First-principles data

Formula  Space group  System  Functional  Remark  Result
GaSb-I  -  uniaxial [111] strain of +3%  PET-OMAD-S (machine-learned potential)  -  E(ε) − E(0) 6.486 meV per atom; uniaxial stress σ (positive in tension) 2.437 GPa
tetragonal Ni<sub>3</sub>Al<sub>5</sub>  P4/mmm, no. 123  under biaxial strain of -1% in the (001) plane  EAM (force field)  doubtful: it relaxed to a cell whose proportions differ from the given one's by over 8%  E(ε) − E(0) 0.789 meV per atom; average of the two in-plane principal stresses (tension taken as positive) -1.049 GPa
InGa2Al2N5  Cm  +2.4% uniaxial strain along [001], other dimensions held  PET-OMat-S (machine-learned potential)  -  E(ε) − E(0) 5.106 meV per atom; uniaxial stress σ (positive in tension) 5.632 GPa
omega-Ti  -  under biaxial strain of +0.8% in the (11-20) plane  MACE-MPA-0 (machine-learned potential)  -  E(ε) − E(0) 1.422 meV per atom; average of the two in-plane principal stresses (tension taken as positive) 1.671 GPa
monoclinic Mg<sub>5</sub>HgSTe<sub>2</sub>Se<sub>3</sub>  Cm, no. 8  (100) biaxial strain, ε<sub>∥</sub> = +2.4%, ε<sub>⊥</sub> = 0  PET-MAD-S 1.6 (machine-learned potential)  -  E(ε) − E(0) 9.596 meV per atom; average of the two in-plane principal stresses (tension taken as positive) 2.139 GPa
rhombohedral ordered Mg<sub>0.5</sub>Zn<sub>0.5</sub>O  R-3m, no. 166  under biaxial strain of -1.5% in the (0001) plane  MACE-MPA-0 (machine-learned potential)  -  E(ε) − E(0) 4.797 meV per atom; average of the two in-plane principal stresses (tension taken as positive) -5.285 GPa
monoclinic In<sub>2</sub>GeSiO<sub>7</sub>  Cm, no. 8  (001) biaxial strain, ε<sub>∥</sub> = +3%, ε<sub>⊥</sub> = 0  MACE-MPA-0 (machine-learned potential)  -  E(ε) − E(0) 19.79 meV per atom; average of the two in-plane principal stresses (tension taken as positive) 7.727 GPa
CsCl-type CuZr  -  uniaxial [110] strain of -1.6%  MACE-MPA-0 (machine-learned potential)  -  E(ε) − E(0) 1.123 meV per atom; uniaxial stress σ (positive in tension) -1.242 GPa
O3-NaCoO<sub>2</sub>  R-3m, no. 166  uniaxial [1-100] strain of +0.8%  r²SCAN  doubtful  E(ε) − E(0) 0.559 meV per atom
hexagonal Ti<sub>6</sub>VSiC<sub>4</sub>  P-6m2, no. 187  under biaxial strain of +1% in the (10-10) plane  SevenNet-l3i5 (machine-learned potential)  -  E(ε) − E(0) 2.354 meV per atom; average of the two in-plane principal stresses (tension taken as positive) 3.052 GPa
rhombohedral PtPdSi<sub>4</sub>  R-3m, no. 166  sheared by +3% between the [1-100] and [0001] axes  GGA-PBE  doubtful  E(ε) − E(0) -0.739 meV per atom
GeSi9C2  Cm  +1.5% biaxial strain in the (010) plane  PET-OMAD-S (machine-learned potential)  -  E(ε) − E(0) 5.705 meV per atom; average of the two in-plane principal stresses (tension taken as positive) 3.537 GPa
monoclinic Ga<sub>3</sub>Al<sub>3</sub>N<sub>5</sub>As  Cm, no. 8  under biaxial strain of -1% in the (001) plane  MACE-MPA-0 (machine-learned potential)  -  E(ε) − E(0) 2.047 meV per atom; average of the two in-plane principal stresses (tension taken as positive) -2.587 GPa
hexagonal BaAgAs  P6<sub>3</sub>/mmc, no. 194  uniaxial [0001] strain of -0.75%  GGA-PBE  -  E(ε) − E(0) 0.326 meV per atom; uniaxial stress σ (positive in tension) -0.416 GPa
monoclinic Ge<sub>2</sub>SiN<sub>4</sub>  Pm, no. 6  sheared by +1.2% between the [001] and [010] axes  MACE-MPA-0 (machine-learned potential)  -  E(ε) − E(0) 0.363 meV per atom; shear stress 0.812 GPa
tetragonal Ti<sub>2</sub>CuAl  P4/mmm, no. 123  under biaxial strain of +1% in the (001) plane  EAM (force field)  -  E(ε) − E(0) 0.415 meV per atom; average of the two in-plane principal stresses (tension taken as positive) 0.317 GPa
2H-AlN  -  uniaxial [0001] strain of -1.6%  MEAM (force field)  -  E(ε) − E(0) 1.961 meV per atom; uniaxial stress σ (positive in tension) -3.639 GPa
monoclinic MnFe<sub>4</sub>Co<sub>3</sub>  Pm, no. 6  uniaxial [001] strain of -1%  MEAM (force field)  -  E(ε) − E(0) 0.096 meV per atom; uniaxial stress σ (positive in tension) -0.814 GPa
tetragonal LiBeAs  P4/nmm, no. 129  uniaxial [100] strain of +1%  PET-OMat-S (machine-learned potential)  -  E(ε) − E(0) 0.654 meV per atom; uniaxial stress σ (positive in tension) 1.453 GPa
GaAlAsSb  P3m1  +1% uniaxial strain along [1-100]  r²SCAN  -  E(ε) − E(0) 0.814 meV per atom; uniaxial stress σ (positive in tension) 0.973 GPa
cubic BeY<sub>3</sub>PS<sub>4</sub>  P-43m, no. 215  (001) biaxial strain, ε<sub>∥</sub> = -4.5%, ε<sub>⊥</sub> = 0  GGA-PBE  -  E(ε) − E(0) 54.27 meV per atom; average of the two in-plane principal stresses (tension taken as positive) -9.218 GPa
tetragonal SrLa<sub>2</sub>Cu<sub>2</sub>O<sub>6</sub>  I4/mmm, no. 139  [100] axis strained by -3%, remaining dimensions unchanged  SevenNet-l3i5 (machine-learned potential)  -  E(ε) − E(0) 9.494 meV per atom; uniaxial stress σ (positive in tension) -7.822 GPa
tetragonal ordered Al<sub>0.5</sub>Ga<sub>0.5</sub>P  P-4m2, no. 115  under biaxial strain of -1% in the (001) plane  GFN1-xTB (tight binding)  -  E(ε) − E(0) 1.441 meV per atom; average of the two in-plane principal stresses (tension taken as positive) -1.056 GPa
monoclinic Si<sub>2</sub>CO<sub>6</sub>  C2, no. 5  uniaxial [010] strain of +2.4%  MACE-MPA-0 (machine-learned potential)  -  E(ε) − E(0) 2.634 meV per atom; uniaxial stress σ (positive in tension) 3.277 GPa
Cs2ZrF4Br2  P4/mmm  +1% uniaxial strain along [001]  SCAN  doubtful: it includes the strain energy of another functional's geometry  E(ε) − E(0) 1.756 meV per atom
orthorhombic Rb<sub>2</sub>MnSe<sub>2</sub>  Ibam, no. 72  (100) biaxial strain, ε<sub>∥</sub> = +2.4%, ε<sub>⊥</sub> = 0  PET-OMat-S (machine-learned potential)  -  E(ε) − E(0) 5.070 meV per atom; average of the two in-plane principal stresses (tension taken as positive) 0.931 GPa
cubic TaMnCoAl  F-43m, no. 216  [110] axis strained by +1.5%, remaining dimensions unchanged  PW91  -  E(ε) − E(0) 3.226 meV per atom; uniaxial stress σ (positive in tension) 5.362 GPa
tetragonal SnPb<sub>2</sub>S<sub>3</sub>  I4/mmm, no. 139  uniaxial [001] strain of -0.75%  PET-OMAD-S (machine-learned potential)  -  E(ε) − E(0) 0.632 meV per atom; uniaxial stress σ (positive in tension) -1.085 GPa
monoclinic ordered Cd<sub>0.625</sub>Hg<sub>0.375</sub>Te  Pm, no. 6  (010) biaxial strain, ε<sub>∥</sub> = +3%, ε<sub>⊥</sub> = 0  Stillinger-Weber (force field)  -  E(ε) − E(0) 17.73 meV per atom; average of the two in-plane principal stresses (tension taken as positive) 2.650 GPa
trigonal InGaNAs  P3m1, no. 156  [0001] axis strained by +3%, remaining dimensions unchanged  PET-MAD-S 1.6 (machine-learned potential)  -  E(ε) − E(0) 9.099 meV per atom; uniaxial stress σ (positive in tension) 5.021 GPa
Sn2GeSi  Pm  +1.2% shear strain between [010] and [100]  SevenNet-0 (machine-learned potential)  -  E(ε) − E(0) 0.194 meV per atom; shear stress 0.180 GPa
HfTiSe2Te2  -  sheet, +1% biaxial strain in its plane  GGA-PBEsol  -  E(ε) − E(0) 1.642 meV per atom; mean normal membrane stress (tension positive) 0.649 N/m